{"formula": "CoSi₂TaZr", "sg": "I4̄m2", "xc": "PET-OMat-S (machine-learned potential)", "elastic constant C44 [GPa]": 40.50}
{"formula": "HgZnSSe", "sg": "P3m1", "xc": "Stillinger-Weber (force field)", "elastic constant C44 [GPa]": 23.83, "VRH Poisson's ratio": 0.325, "longitudinal wave velocity of the polycrystalline aggregate [km/s]": 4.011, "transverse acoustic velocity vT in polycrystalline form [km/s]": 2.043, "θD from the mean sound velocity [K]": 236.3}
{"formula": "Mg7S4Se3", "sg": "R3m", "xc": "PET-MAD-S 1.6+D3(BJ) (machine-learned potential)", "elastic constant C44 [GPa]": 16.12}
{"formula": "GeSn5N8", "sg": "R-3m", "xc": "PET-OMat-S (machine-learned potential)", "elastic constant C44 [GPa]": 85.18, "VRH Poisson's ratio": 0.244, "Vickers hardness HV from an empirical formula [GPa]": 15.02, "longitudinal wave velocity of the polycrystalline aggregate [km/s]": 6.449, "transverse acoustic velocity vT in polycrystalline form [km/s]": 3.753, "θD from the mean sound velocity [K]": 526.2}
{"formula": "CrMnO₃", "sg": "R3", "xc": "PET-OMat-S (machine-learned potential)", "elastic constant C44 [GPa]": 97.07, "VRH Poisson's ratio": 0.286, "longitudinal wave velocity of the polycrystalline aggregate [km/s]": 7.735, "transverse acoustic velocity vT in polycrystalline form [km/s]": 4.235, "θD from the mean sound velocity [K]": 641.3}
{"formula": "Sr2CdFeO4", "sg": "I4/mmm", "xc": "PET-OMat-S (machine-learned potential)", "elastic constant C44 [GPa]": 36.29}
{"formula": "MoN₂Nb", "sg": "P3̄m1", "xc": "PET-MAD-S 1.6 (machine-learned potential)", "elastic constant C44 [GPa]": 149.7}
{"formula": "InP", "sg": "P6₃mc", "case": "on the lattice of InAs", "xc": "DFT (LDA)", "remark": "doubtful", "elastic constant C44 [GPa]": 25.33, "VRH Poisson's ratio": 0.193, "longitudinal wave velocity of the polycrystalline aggregate [km/s]": 4.254, "transverse acoustic velocity vT in polycrystalline form [km/s]": 2.623, "θD from the mean sound velocity [K]": 284.9, "experiment": "InP (zincblende, F-43m): Poisson's ratio = 0.369 (single crystal, 300 K, stress and transverse strain within {111} plane, from measured elastic constants, ultrasonic wave velocities); unstrained InP (zincblende, F-43m): longitudinal speed of sound = 5.13 km/s (300 K), transverse speed of sound = 3.1 km/s (300 K), Debye temperature = 321 K (0 K)"}
{"formula": "GaNO₄", "sg": "I4̄", "case": "on the lattice of AlNO4", "xc": "SevenNet-l3i5+D3(BJ) (machine-learned potential)", "elastic constant C44 [GPa]": 26.15}
{"formula": "Pt₂Re₃V₃", "sg": "P6̄m2", "xc": "PET-OMat-S (machine-learned potential)", "elastic constant C44 [GPa]": 48.66}
{"formula": "CoFeMn₂Ti₂V₂", "sg": "P4mm", "xc": "SevenNet-0 (machine-learned potential)", "elastic constant C44 [GPa]": 18.72, "VRH Poisson's ratio": 0.431, "longitudinal wave velocity of the polycrystalline aggregate [km/s]": 5.954, "transverse acoustic velocity vT in polycrystalline form [km/s]": 2.066, "θD from the mean sound velocity [K]": 302.2}
{"formula": "Li2TaAsO6", "sg": "R3", "xc": "CHGNet 0.3.0+D3(BJ) (machine-learned potential)", "elastic constant C44 [GPa]": 18.96, "VRH Poisson's ratio": 0.316, "longitudinal wave velocity of the polycrystalline aggregate [km/s]": 4.726, "transverse acoustic velocity vT in polycrystalline form [km/s]": 2.454, "θD from the mean sound velocity [K]": 376.0}
{"formula": "In3GaSe2S2", "sg": "P3m1", "xc": "PET-MAD-S 1.6+D3(BJ) (machine-learned potential)", "elastic constant C44 [GPa]": 10.10}
{"formula": "GaInLu₂O₆", "sg": "P6̄m2", "xc": "DFT (PBEsol)", "elastic constant C44 [GPa]": 80.39, "VRH Poisson's ratio": 0.328, "longitudinal wave velocity of the polycrystalline aggregate [km/s]": 5.623, "transverse acoustic velocity vT in polycrystalline form [km/s]": 2.848, "θD from the mean sound velocity [K]": 406.4}
{"formula": "S₂SeTeZn₄", "sg": "P3m1", "xc": "Stillinger-Weber (force field)", "elastic constant C44 [GPa]": 30.60, "VRH Poisson's ratio": 0.327, "longitudinal wave velocity of the polycrystalline aggregate [km/s]": 5.495, "transverse acoustic velocity vT in polycrystalline form [km/s]": 2.785, "θD from the mean sound velocity [K]": 326.6}
{"formula": "ordered Si₀.₅Ge₀.₅", "sg": "P3m1", "xc": "Tersoff (force field)", "elastic constant C44 [GPa]": 50.11, "VRH Poisson's ratio": 0.234, "Vickers hardness HV from an empirical formula [GPa]": 8.436, "longitudinal wave velocity of the polycrystalline aggregate [km/s]": 6.394, "transverse acoustic velocity vT in polycrystalline form [km/s]": 3.770, "θD from the mean sound velocity [K]": 448.9}